Simulation summary

In3SbSe2 in Fmmm by HISS+SOC -> average volume per atom 25.8 Å³/atom
ordered In0.25Al0.75Se in P6_3mc, #186, at 3 GPa by r2SCAN+D3(BJ) -> average volume per atom 24.0 Å³/atom
ordered CdS0.25Se0.5Te0.25 in R3m, #160 by BEEF-vdW -> average volume per atom 31.1 Å³/atom
Ti3MoRu2 in P4/mmm, #123 by r2SCAN meta-GGA -> average volume per atom 14.8 Å³/atom